DFT results

MgAl2GeO6 (P-3m1) by r2SCAN+D3(BJ) -> ρ 3.958 g/cm^3, average distance from each atom to its closest neighbor 1.822 Å, unit cell dimension a 2.954 Å, lattice parameter c 13.71 Å, average distance from the Mg site to its 6 nearest neighbors 2.043 Å
Mn7Fe2O6 (C2/m) by r2SCAN -> ρ 5.592 g/cm^3, average distance from each atom to its closest neighbor 2.018 Å, unit cell dimension a 17.59 Å, lattice parameter b 2.847 Å, lattice parameter c 7.362 Å, angle between the a and c axes of the conventional cell 107.4 °
LuCaSi$_2$ (#38) by r2SCAN -> ρ 5.237 g/cm^3, average distance from each atom to its closest neighbor 2.695 Å, unit cell dimension a 3.790 Å, lattice parameter b 4.315 Å, lattice parameter c 10.52 Å, average distance from the Ca site to its 7 nearest neighbors 3.023 Å
MoHf$_3$S$_5$Te$_3$ (#156) by rev-vdW-DF2 -> ρ 6.928 g/cm^3, average distance from each atom to its closest neighbor 2.594 Å, unit cell dimension a 3.615 Å, lattice parameter c 24.87 Å, average distance from the Mo site to its 3 nearest neighbors 2.445 Å